Relaxed structures from a DFT study of C on Si's site near the interface of Al2O3 on 4H-SiC(0001)

They can include metastable forms and reference structures, such as a clean host or a free molecule. Learned potentials proposed many of the starting structures, and made any amorphous part.

A periodic cell (Al50C76H4O81Si74, charge -2), relaxed in r2SCAN:
285
Lattice="11.0974 0 0 -0.4268 11.0892 0 0.2194 0.2714 24.2736" pbc="T T T"
C 8.171 0.788 0.113
C 10.318 3.071 0.221
C 7.304 3.736 0.209
C 4.27 4.425 0.165
C 6.476 6.643 0.215
C 0.43 8.194 0.206
C 5.577 9.617 0.164
C 0.051 0.081 0.284
C 5.165 1.507 0.299
C 3.421 7.5 0.263
C 8.671 8.902 0.253
C 2.579 10.465 0.271
C 2.201 2.327 0.368
C 1.283 5.227 0.378
C 9.45 5.969 0.425
Si 6.476 0.256 0.798
Si 8.597 2.511 0.796
Si 5.597 3.259 0.842
Si 4.73 6.176 0.762
Si 6.884 8.389 0.786
Si 0.448 1.83 0.887
Si 7.721 5.439 0.907
Si 1.697 7.006 0.872
Si 3.915 9.195 0.89
Si 0.865 9.887 0.884
Si 8.996 10.673 0.851
Si 3.481 1.063 0.97
Si 2.628 4.044 1.003
Si 9.906 7.689 0.995
Si 10.695 4.732 1.06
C 6.463 0.288 2.704
C 8.593 2.515 2.721
C 5.593 3.26 2.741
C 4.727 6.212 2.689
C 6.901 8.43 2.694
C 9.023 10.662 2.739
C 3.462 1.054 2.805
C 0.483 1.798 2.776
C 2.609 4.018 2.844
C 7.723 5.463 2.786
C 1.744 6.961 2.772
C 9.875 7.701 2.841
C 3.884 9.196 2.753
C 0.91 9.919 2.768
C 10.708 4.737 2.886
Si 5.179 7.935 3.348
Si 1.752 0.551 3.419
Si 9.86 1.295 3.398
Si 6.883 2.017 3.372
Si 3.905 2.78 3.436
Si 8.984 4.229 3.445
Si 6.009 4.986 3.394
Si 3.041 5.754 3.42
Si 8.151 7.2 3.42
Si 2.187 8.687 3.421
Si 10.296 9.436 3.425
Si 7.315 10.155 3.366
Si 4.335 10.905 3.398
Si 0.902 3.506 3.467
Si 0.054 6.477 3.474
C 5.171 7.92 5.228
C 7.328 10.161 5.238
C 1.756 0.553 5.303
C 9.864 1.297 5.294
C 6.873 2.009 5.262
C 3.895 2.772 5.313
C 0.905 3.507 5.336
C 8.995 4.242 5.328
C 6.012 4.984 5.29
C 3.04 5.739 5.309
C 0.055 6.476 5.347
C 8.142 7.218 5.295
C 2.208 8.691 5.296
C 10.304 9.438 5.309
C 4.309 10.918 5.256
Si 6.441 0.231 5.919
Si 3.473 1.037 5.925
Si 0.475 1.777 5.94
Si 8.557 2.506 5.931
Si 5.616 3.245 5.923
Si 2.618 4.01 5.941
Si 7.715 5.503 5.934
Si 4.751 6.231 5.927
Si 9.843 7.714 5.939
Si 6.82 8.489 5.934
Si 3.98 9.197 5.938
Si 0.93 9.907 5.936
Si 9.005 10.656 5.921
Si 10.711 4.744 5.953
Si 1.775 6.983 5.951
C 5.596 9.662 7.644
C 6.409 0.13 7.779
C 3.473 1.037 7.811
C 0.482 1.774 7.818
C 8.541 2.495 7.818
C 5.617 3.228 7.81
C 2.618 4.003 7.822
C 10.712 4.743 7.831
C 7.713 5.526 7.818
C 4.752 6.224 7.821
C 1.785 6.985 7.834
C 9.827 7.727 7.817
C 6.749 8.552 7.797
C 4.058 9.222 7.805
C 0.953 9.902 7.82
C 9.009 10.656 7.81
Si 5.201 1.456 8.441
Si 2.2 2.27 8.448
Si 10.27 2.992 8.434
Si 4.337 4.487 8.441
Si 10.735 11.124 8.437
Si 8.086 0.727 8.453
Si 7.3 3.785 8.455
Si 1.342 5.242 8.457
Si 9.424 6.002 8.451
Si 6.432 6.79 8.485
Si 3.528 7.51 8.475
Si 0.47 8.191 8.454
Si 8.494 8.957 8.466
Si 2.697 10.393 8.47
C 5.179 1.544 10.318
C 10.271 2.99 10.313
C 4.326 4.491 10.334
C 9.456 6.003 10.325
C 10.726 11.119 10.32
C 8.117 0.778 10.354
C 2.197 2.283 10.358
C 7.319 3.795 10.372
C 1.333 5.214 10.361
C 6.463 6.713 10.385
C 3.468 7.456 10.379
C 0.484 8.169 10.35
C 8.558 8.94 10.352
C 2.619 10.424 10.381
C 5.585 9.675 10.716
Si 0.473 1.763 10.898
Si 8.554 2.496 10.885
Si 5.613 3.265 10.919
Si 2.625 4.008 10.94
Si 10.696 4.73 10.942
Si 0.912 9.893 10.949
Si 8.99 10.653 10.917
Si 6.405 0.28 11.047
Si 3.491 1.062 10.96
Si 7.786 5.535 11.044
Si 4.762 6.224 10.964
Si 1.764 6.929 10.963
Si 9.854 7.731 10.961
Si 3.917 9.182 11.025
Si 6.837 8.452 11.094
H 0.497 1.719 12.375
O 10.61 4.644 12.528
H 4.701 6.161 12.459
O 3.616 1.169 12.648
O 8.447 2.453 12.557
O 5.592 3.234 12.598
O 2.766 4.028 12.629
O 1.832 6.869 12.638
O 9.791 7.872 12.628
O 0.857 9.706 12.604
O 9.091 10.734 12.56
O 6.223 0.584 12.723
O 8.072 5.612 12.692
O 6.981 8.171 12.68
O 3.62 9.251 12.705
Al 4.241 10.881 13.492
Al 4.019 2.938 13.551
Al 9.305 4.108 13.606
Al 8.205 7.37 13.591
Al 2.049 8.523 13.645
Al 6.877 2.262 13.682
Al 10.199 9.445 13.673
Al 9.578 1.053 13.759
Al 2.546 5.459 13.902
O 10.314 2.637 14.136
O 10.486 11.133 14.434
O 7.999 1.015 14.642
O 7.708 3.722 14.597
O 8.769 8.876 14.642
O 5.087 1.96 14.656
O 3.924 4.425 14.728
O 2.884 7.108 14.733
O 2.718 10.226 14.666
O 0.508 8.781 14.777
O 2.011 1.711 14.92
Al 1.096 11.085 14.882
Al 0.687 2.836 15.045
O 1.263 4.58 14.957
O 9.747 5.22 15.036
O 5.158 10.474 15.155
O 7.644 6.803 15.269
Al 7.933 5.101 15.709
Al 6.692 11.187 15.792
Al 0.123 5.509 15.957
Al 3.819 9.636 16.077
Al 8.159 8.377 16.221
Al 4.724 1.382 16.256
Al 4.43 4.406 16.407
Al 2.838 7.175 16.482
O 10.941 2.409 16.638
O 0.966 6.901 16.628
Al 0.376 8.633 16.587
O 0.582 10.677 16.632
O 6.215 4.397 16.768
O 4.533 8.014 16.829
O 6.386 1.384 16.905
O 2.315 8.891 16.88
O 7.371 10.01 16.907
O 4.044 2.79 17.145
O 3.482 11.128 17.078
O 9.709 8.464 17.167
O 8.873 5.056 17.314
O 3.247 5.549 17.271
Al 0.221 0.951 17.54
O 0.329 4.721 17.628
Al 6.836 2.955 17.68
Al 10.021 3.581 17.744
O 7.29 7.451 17.731
Al 1.911 10.453 17.874
O 8.512 2.629 18.085
Al 5.625 7.782 18.206
O 1.825 1.121 18.376
Al 1.861 5.188 18.4
Al 8.636 6.467 18.354
O 9.647 11.249 18.538
Al 3.266 2.128 18.578
O 0.58 9.072 18.634
Al 7.124 10.312 18.685
O 5.541 9.487 18.892
Al 9.901 9.059 18.98
O 10.604 2.654 19.247
O 2.364 3.574 19.199
Al 9.139 1.477 19.396
O 6.154 3.46 19.357
O 9.819 7.225 19.419
O 2.672 10.033 19.388
O 4.59 1.201 19.483
O 5.355 6.459 19.518
O 7.362 0.811 19.558
O 8.19 9.299 19.613
O 1.684 6.444 19.683
Al 4.302 10.481 19.663
O 8.128 5.502 19.764
Al 1.781 8.42 19.832
Al 6.467 5.114 19.941
Al 0.998 2.849 20.103
Al 5.915 2.05 20.453
O 3.395 8.139 20.577
Al 9.428 6.278 20.922
O 10.211 9.708 20.937
O 1.508 1.376 21.028
Al 4.423 6.898 21.066
O 9.612 1.167 21.197
O 0.675 4.186 21.189
Al 1.501 5.816 21.428
Al 8.526 9.186 21.409
O 4.524 10.33 21.428
Al 11.149 0.269 21.481
O 1.37 9.058 21.524
O 4.417 2.563 21.602
O 3.417 5.473 21.595
O 11.013 6.839 21.735
O 8.282 7.395 21.707
O 7.202 2.341 21.787
O 6.444 5.146 21.779
O 5.734 7.883 21.846
O 9.247 4.687 22.013
Al 3.03 9.337 22.027
O 7.278 10.361 21.962
Al 2.971 1.448 22.118
Al 8.26 0.946 22.382
Al 7.654 3.956 22.523
Al 0 8.51 22.541
Al 5.761 9.602 22.481
Al 3.929 4.067 22.617
Al 6.884 6.785 22.568
Al 10.843 4.205 22.741
O 2.748 10.962 23.011
O 0.395 0.364 23.131
O 3.515 8.028 23.101
O 9.375 9.146 23.108
O 2.585 2.827 23.162
O 1.227 5.263 23.218
H 5.36 1.774 23.48
H 9.722 6.289 23.612

A periodic cell (Al50C76H4O81Si74, charge -2), relaxed in r2SCAN:
285
Lattice="11.0974 0 0 -0.4268 11.0892 0 0.2194 0.2714 24.2736" pbc="T T T"
C 8.174 0.793 0.118
C 10.325 3.078 0.218
C 7.309 3.746 0.209
C 4.272 4.438 0.169
C 6.478 6.654 0.224
C 0.431 8.202 0.217
C 5.578 9.625 0.177
C 0.053 0.085 0.296
C 5.167 1.514 0.307
C 3.422 7.51 0.282
C 8.673 8.909 0.261
C 2.582 10.471 0.29
C 2.207 2.332 0.378
C 1.288 5.236 0.382
C 9.454 5.977 0.428
Si 6.478 0.264 0.811
Si 8.603 2.52 0.796
Si 5.599 3.269 0.843
Si 4.732 6.188 0.778
Si 6.884 8.398 0.802
Si 0.453 1.836 0.893
Si 7.725 5.449 0.913
Si 1.699 7.015 0.888
Si 3.918 9.203 0.913
Si 0.869 9.892 0.902
Si 8.995 10.678 0.865
Si 3.487 1.069 0.988
Si 2.631 4.052 1.008
Si 9.904 7.696 1.007
Si 10.701 4.739 1.062
C 6.468 0.299 2.716
C 8.602 2.525 2.713
C 5.594 3.272 2.735
C 4.728 6.226 2.708
C 6.899 8.44 2.715
C 3.47 1.056 2.824
C 0.488 1.8 2.779
C 2.612 4.023 2.847
C 7.728 5.476 2.792
C 1.745 6.971 2.787
C 3.889 9.204 2.779
C 0.915 9.918 2.788
C 9.02 10.664 2.755
C 10.715 4.743 2.886
C 9.871 7.705 2.856
Si 1.755 0.554 3.432
Si 9.863 1.301 3.403
Si 6.891 2.037 3.363
Si 3.911 2.786 3.443
Si 8.99 4.238 3.445
Si 6.014 4.995 3.397
Si 3.039 5.757 3.431
Si 8.144 7.211 3.442
Si 5.182 7.949 3.38
Si 2.197 8.692 3.447
Si 10.297 9.439 3.439
Si 7.308 10.164 3.397
Si 4.348 10.91 3.431
Si 0.905 3.509 3.472
Si 0.055 6.481 3.485
C 6.888 2.051 5.235
C 1.76 0.549 5.311
C 9.866 1.298 5.294
C 3.901 2.772 5.316
C 0.906 3.505 5.339
C 9.003 4.256 5.321
C 6.017 4.997 5.28
C 3.034 5.735 5.311
C 8.133 7.228 5.337
C 5.172 7.942 5.277
C 2.216 8.688 5.342
C 10.304 9.436 5.318
C 7.302 10.167 5.279
C 4.338 10.908 5.297
C 0.054 6.478 5.353
Si 3.481 1.034 5.937
Si 0.476 1.773 5.946
Si 8.572 2.527 5.934
Si 5.62 3.268 5.925
Si 2.619 4.002 5.949
Si 4.744 6.215 5.936
Si 9 10.656 5.933
Si 6.468 0.328 5.96
Si 10.714 4.744 5.962
Si 7.714 5.493 5.955
Si 1.77 6.964 5.983
Si 9.849 7.713 5.958
Si 6.836 8.472 5.992
Si 3.948 9.19 5.994
Si 0.924 9.909 5.956
C 6.489 0.43 7.734
C 3.476 1.034 7.808
C 0.484 1.761 7.824
C 8.6 2.533 7.814
C 5.603 3.28 7.803
C 2.606 3.981 7.828
C 10.72 4.737 7.838
C 7.712 5.489 7.827
C 4.725 6.162 7.794
C 9.825 7.716 7.828
C 0.953 9.886 7.834
C 9.01 10.652 7.807
C 1.77 6.941 7.853
C 6.726 8.46 7.887
C 4.03 9.141 7.893
Si 8.104 0.782 8.395
Si 5.223 1.51 8.377
Si 2.201 2.248 8.443
Si 10.286 2.998 8.435
Si 7.312 3.771 8.439
Si 4.323 4.47 8.427
Si 9.413 5.981 8.448
Si 8.483 8.947 8.448
Si 10.73 11.109 8.432
Si 1.335 5.221 8.457
Si 6.368 6.74 8.495
Si 3.563 7.444 8.493
Si 0.473 8.161 8.458
Si 2.705 10.384 8.459
C 5.394 8.858 8.701
C 5.534 9.46 10.169
C 8.104 0.738 10.306
C 5.17 1.512 10.261
C 10.261 2.955 10.326
C 4.323 4.436 10.335
C 9.451 5.972 10.328
C 8.544 8.906 10.332
C 10.716 11.087 10.318
C 2.193 2.239 10.363
C 7.324 3.754 10.364
C 1.32 5.163 10.364
C 6.458 6.622 10.384
C 3.423 7.362 10.38
C 0.472 8.138 10.362
C 2.619 10.386 10.376
Si 6.361 0.153 10.792
Si 3.505 1.032 10.946
Si 0.465 1.729 10.897
Si 8.532 2.449 10.878
Si 5.627 3.208 10.888
Si 2.621 3.962 10.935
Si 10.69 4.694 10.937
Si 3.859 9.073 10.941
Si 0.902 9.864 10.943
Si 8.971 10.628 10.888
Si 7.787 5.484 11.039
Si 4.748 6.16 10.965
Si 1.73 6.871 10.968
Si 9.84 7.702 10.954
Si 6.839 8.352 10.991
H 0.486 1.68 12.378
O 5.679 11.145 12.432
O 10.626 4.658 12.53
H 4.69 6.108 12.463
O 9.068 10.728 12.534
O 3.656 1.134 12.644
O 8.422 2.428 12.559
O 5.635 3.157 12.579
O 2.774 3.981 12.628
O 1.797 6.824 12.648
O 9.733 7.885 12.621
O 6.891 8.239 12.603
O 3.683 9.147 12.613
O 0.866 9.692 12.605
O 8.052 5.631 12.693
Al 4.234 10.733 13.397
Al 4.04 2.891 13.526
Al 8.119 7.421 13.548
Al 9.348 4.166 13.626
Al 2.017 8.468 13.638
Al 9.54 1.073 13.706
Al 10.142 9.455 13.659
Al 6.921 2.436 13.772
Al 2.548 5.416 13.893
O 10.292 2.648 14.141
O 10.442 11.14 14.417
O 7.922 1.034 14.566
O 5.181 1.999 14.643
O 7.752 3.794 14.62
O 8.689 8.918 14.613
O 2.711 10.123 14.588
O 3.937 4.395 14.713
O 2.874 7.077 14.724
O 0.464 8.785 14.768
Al 1.069 11.019 14.829
O 2.005 1.65 14.886
Al 0.691 2.794 15.031
O 1.27 4.541 14.958
O 9.768 5.268 15.046
O 5.135 10.472 15.109
O 7.616 6.833 15.242
Al 7.966 5.162 15.73
Al 6.668 11.183 15.748
Al 0.151 5.495 15.961
Al 3.809 9.622 16.04
Al 4.734 1.379 16.217
Al 8.141 8.396 16.21
Al 4.434 4.395 16.397
Al 2.837 7.165 16.474
O 10.95 2.401 16.634
O 0.969 6.899 16.621
Al 0.364 8.626 16.584
O 0.577 10.661 16.605
O 6.217 4.39 16.768
O 4.531 8.011 16.813
O 6.39 1.374 16.892
O 2.31 8.883 16.851
O 7.354 10.024 16.883
O 3.466 11.125 17.013
O 4.041 2.774 17.12
O 9.694 8.465 17.154
O 8.887 5.079 17.321
O 3.25 5.539 17.262
Al 0.227 0.934 17.52
O 0.343 4.714 17.63
Al 6.835 2.948 17.682
Al 10.033 3.58 17.747
O 7.285 7.455 17.716
Al 1.917 10.444 17.842
O 8.518 2.635 18.075
Al 5.62 7.786 18.197
O 1.83 1.102 18.358
Al 1.875 5.178 18.406
Al 8.643 6.494 18.358
O 9.649 11.246 18.525
Al 3.267 2.115 18.56
O 0.576 9.074 18.62
Al 7.115 10.324 18.669
O 5.538 9.489 18.882
Al 9.897 9.085 18.981
O 2.37 3.56 19.193
O 10.607 2.655 19.25
O 2.689 10.011 19.346
Al 9.144 1.478 19.393
O 6.155 3.465 19.356
O 9.821 7.249 19.424
O 7.363 0.821 19.545
O 4.592 1.195 19.47
O 5.353 6.469 19.514
O 8.179 9.311 19.603
O 1.69 6.443 19.677
Al 4.303 10.476 19.669
O 8.129 5.521 19.761
Al 1.776 8.431 19.833
Al 6.47 5.123 19.939
Al 1.002 2.85 20.11
Al 5.91 2.056 20.454
O 3.375 8.138 20.604
Al 9.431 6.293 20.925
O 10.199 9.719 20.926
O 1.513 1.375 21.031
Al 4.424 6.903 21.067
O 9.613 1.168 21.196
O 0.685 4.191 21.191
Al 1.51 5.823 21.43
Al 8.519 9.196 21.406
O 4.514 10.331 21.432
Al 11.151 0.27 21.49
O 1.36 9.097 21.522
O 4.418 2.562 21.6
O 3.424 5.474 21.592
O 11.023 6.854 21.732
O 8.278 7.405 21.707
O 7.205 2.348 21.785
O 6.448 5.155 21.777
O 5.73 7.889 21.851
O 9.254 4.699 22.01
Al 3.021 9.34 22.049
O 7.27 10.369 21.962
Al 2.975 1.449 22.129
Al 8.261 0.952 22.388
Al 7.659 3.965 22.523
Al 5.755 9.608 22.493
Al 3.934 4.072 22.623
Al 6.883 6.794 22.576
Al 0.002 8.521 22.554
Al 10.85 4.217 22.743
O 2.753 10.967 23.029
O 0.393 0.355 23.14
O 3.512 8.038 23.121
O 9.373 9.151 23.111
O 2.595 2.829 23.17
O 1.234 5.276 23.219
H 5.359 1.773 23.487
H 9.727 6.3 23.615

A periodic cell (Al50C76H4O81Si74, charge -1, net moment 1 μB), relaxed in r2SCAN:
285
Lattice="11.0974 0 0 -0.4268 11.0892 0 0.2194 0.2714 24.2736" pbc="T T T"
C 8.17 0.787 0.115
C 10.317 3.071 0.221
C 7.304 3.736 0.209
C 4.27 4.426 0.168
C 6.475 6.643 0.216
C 0.427 8.195 0.204
C 5.576 9.617 0.167
C 0.049 0.08 0.286
C 5.164 1.507 0.303
C 3.42 7.501 0.267
C 8.668 8.902 0.256
C 2.578 10.466 0.271
C 2.201 2.326 0.369
C 1.282 5.226 0.376
C 9.45 5.969 0.425
Si 6.475 0.255 0.794
Si 8.597 2.511 0.791
Si 5.597 3.26 0.838
Si 4.729 6.177 0.76
Si 6.882 8.389 0.783
Si 0.448 1.83 0.883
Si 7.72 5.439 0.902
Si 1.694 7.006 0.866
Si 3.914 9.196 0.888
Si 0.864 9.887 0.879
Si 8.992 10.673 0.85
Si 3.48 1.063 0.971
Si 2.627 4.045 0.999
Si 9.905 7.689 0.99
Si 10.695 4.731 1.055
C 6.462 0.289 2.708
C 8.592 2.515 2.722
C 5.593 3.26 2.743
C 4.727 6.214 2.695
C 6.899 8.43 2.698
C 9.019 10.661 2.745
C 3.463 1.053 2.812
C 0.483 1.797 2.776
C 2.609 4.018 2.844
C 7.723 5.463 2.787
C 1.742 6.96 2.772
C 9.874 7.7 2.842
C 3.882 9.196 2.758
C 0.908 9.918 2.769
C 10.708 4.736 2.885
Si 5.178 7.937 3.344
Si 1.75 0.551 3.416
Si 9.86 1.296 3.395
Si 6.883 2.019 3.362
Si 3.905 2.781 3.433
Si 8.985 4.228 3.44
Si 6.009 4.987 3.39
Si 3.039 5.753 3.416
Si 8.151 7.198 3.408
Si 2.182 8.686 3.408
Si 10.294 9.435 3.42
Si 7.312 10.155 3.363
Si 4.335 10.904 3.395
Si 0.901 3.506 3.463
Si 0.053 6.475 3.469
C 5.173 7.936 5.241
C 1.757 0.552 5.302
C 9.863 1.297 5.293
C 6.875 2.019 5.267
C 3.895 2.771 5.312
C 0.904 3.507 5.335
C 8.995 4.242 5.326
C 6.012 4.987 5.289
C 3.039 5.739 5.307
C 0.053 6.474 5.344
C 8.148 7.21 5.298
C 2.193 8.686 5.298
C 10.3 9.437 5.307
C 7.313 10.157 5.25
C 4.32 10.905 5.269
Si 6.453 0.279 5.895
Si 3.47 1.04 5.925
Si 0.475 1.779 5.939
Si 8.566 2.512 5.933
Si 5.609 3.254 5.925
Si 2.616 4.009 5.94
Si 7.716 5.492 5.935
Si 4.748 6.228 5.927
Si 9.853 7.713 5.939
Si 6.858 8.452 5.906
Si 3.919 9.18 5.905
Si 0.918 9.914 5.937
Si 9.007 10.659 5.921
Si 10.712 4.742 5.953
Si 1.768 6.971 5.952
C 6.404 0.105 7.78
C 3.469 1.041 7.807
C 0.481 1.776 7.817
C 8.539 2.497 7.818
C 5.617 3.227 7.809
C 2.617 4.004 7.82
C 10.711 4.744 7.83
C 7.712 5.528 7.816
C 4.75 6.219 7.818
C 1.785 6.987 7.832
C 9.825 7.728 7.814
C 6.728 8.576 7.794
C 4.087 9.231 7.798
C 0.955 9.902 7.818
C 9.014 10.66 7.806
C 5.598 9.667 7.941
Si 5.191 1.463 8.441
Si 2.196 2.274 8.449
Si 10.271 2.993 8.438
Si 4.333 4.483 8.445
Si 10.739 11.128 8.439
Si 8.099 0.73 8.453
Si 7.299 3.786 8.461
Si 1.341 5.241 8.462
Si 9.425 6.001 8.453
Si 6.425 6.781 8.483
Si 3.527 7.499 8.474
Si 0.469 8.192 8.457
Si 8.504 8.965 8.463
Si 2.692 10.404 8.468
C 8.114 0.778 10.346
C 5.181 1.543 10.311
C 10.27 2.99 10.313
C 4.326 4.493 10.335
C 9.455 6.004 10.322
C 0.482 8.169 10.347
C 8.556 8.941 10.342
C 10.726 11.119 10.319
C 2.198 2.284 10.355
C 7.317 3.798 10.373
C 1.332 5.215 10.361
C 6.464 6.718 10.373
C 3.467 7.462 10.372
C 2.621 10.421 10.371
C 5.586 9.674 10.679
Si 0.474 1.764 10.901
Si 8.552 2.498 10.888
Si 5.611 3.266 10.926
Si 2.624 4.008 10.945
Si 10.694 4.73 10.944
Si 0.912 9.891 10.949
Si 8.99 10.654 10.917
Si 6.405 0.283 11.046
Si 3.49 1.062 10.957
Si 7.786 5.538 11.044
Si 4.763 6.228 10.96
Si 1.762 6.931 10.965
Si 9.853 7.73 10.961
Si 3.914 9.184 11.027
Si 6.841 8.451 11.085
H 0.502 1.72 12.377
O 10.601 4.648 12.528
H 4.712 6.175 12.453
O 3.611 1.165 12.637
O 8.441 2.448 12.553
O 5.583 3.223 12.6
O 2.763 4.028 12.63
O 1.837 6.875 12.634
O 9.785 7.878 12.623
O 0.866 9.703 12.598
O 9.086 10.735 12.556
O 6.219 0.566 12.711
O 8.06 5.626 12.686
O 6.974 8.185 12.67
O 3.636 9.261 12.698
Al 4.239 10.895 13.512
Al 4.002 2.925 13.561
Al 9.308 4.107 13.618
Al 8.194 7.378 13.592
Al 6.879 2.263 13.686
Al 2.052 8.525 13.652
Al 10.202 9.441 13.68
Al 9.577 1.049 13.763
Al 2.545 5.455 13.913
O 10.314 2.634 14.132
O 10.492 11.132 14.424
O 7.994 1.013 14.636
O 5.073 1.924 14.644
O 7.705 3.724 14.591
O 8.764 8.878 14.638
O 3.924 4.414 14.73
O 2.887 7.106 14.731
O 2.72 10.227 14.661
O 0.509 8.779 14.774
O 2.019 1.722 14.898
Al 1.101 11.094 14.885
Al 0.688 2.838 15.045
O 1.259 4.582 14.955
O 9.744 5.22 15.037
O 5.165 10.459 15.154
O 7.639 6.805 15.264
Al 7.924 5.102 15.712
Al 6.693 11.183 15.793
Al 0.119 5.511 15.961
Al 3.825 9.633 16.08
Al 8.159 8.377 16.223
Al 4.726 1.384 16.263
Al 4.431 4.409 16.411
Al 2.839 7.176 16.483
O 10.945 2.406 16.634
O 0.968 6.901 16.627
Al 0.379 8.633 16.589
O 0.587 10.686 16.629
O 6.22 4.396 16.762
O 4.533 8.011 16.831
O 6.391 1.387 16.899
O 2.315 8.893 16.873
O 7.375 10.011 16.909
O 4.047 2.792 17.145
O 3.485 11.127 17.075
O 9.712 8.465 17.162
O 8.871 5.054 17.313
O 3.247 5.548 17.269
Al 0.225 0.955 17.55
O 0.329 4.72 17.628
Al 6.842 2.956 17.68
Al 10.023 3.579 17.743
O 7.293 7.45 17.729
Al 1.914 10.455 17.873
O 8.517 2.625 18.085
Al 5.628 7.781 18.205
O 1.833 1.123 18.379
Al 1.862 5.188 18.4
Al 8.638 6.465 18.354
O 9.653 11.241 18.543
Al 3.271 2.132 18.581
O 0.581 9.075 18.631
Al 7.125 10.311 18.687
O 5.543 9.485 18.893
Al 9.901 9.061 18.974
O 10.613 2.642 19.24
O 2.368 3.576 19.201
Al 9.142 1.473 19.396
O 6.158 3.46 19.355
O 9.82 7.227 19.417
O 2.677 10.028 19.383
O 4.593 1.2 19.483
O 5.358 6.457 19.515
O 7.363 0.81 19.56
O 8.193 9.3 19.615
O 1.685 6.445 19.681
Al 4.304 10.481 19.663
O 8.132 5.501 19.766
Al 1.782 8.421 19.83
Al 6.47 5.113 19.939
Al 1.003 2.846 20.102
Al 5.921 2.047 20.449
O 3.393 8.137 20.583
Al 9.43 6.28 20.92
O 1.511 1.375 21.033
O 10.212 9.701 20.952
Al 4.425 6.894 21.057
O 9.615 1.165 21.198
O 0.676 4.184 21.188
Al 1.501 5.816 21.425
Al 8.523 9.185 21.408
O 4.522 10.332 21.429
Al 11.152 0.268 21.482
O 1.372 9.065 21.523
O 4.421 2.563 21.603
O 3.418 5.474 21.598
O 11.015 6.839 21.735
O 8.283 7.394 21.709
O 7.203 2.34 21.79
O 6.443 5.145 21.78
O 5.731 7.881 21.849
O 9.247 4.686 22.016
Al 3.031 9.336 22.025
O 7.276 10.36 21.966
Al 2.979 1.447 22.116
Al 8.261 0.944 22.378
Al 7.655 3.956 22.519
Al -0.005 8.518 22.529
Al 5.758 9.6 22.478
Al 3.933 4.067 22.613
Al 6.884 6.784 22.565
Al 10.844 4.202 22.735
O 2.75 10.963 23.017
O 0.39 0.36 23.135
O 3.517 8.037 23.11
O 9.368 9.145 23.116
O 2.593 2.823 23.166
O 1.226 5.258 23.219
H 5.359 1.775 23.483
H 9.722 6.289 23.612
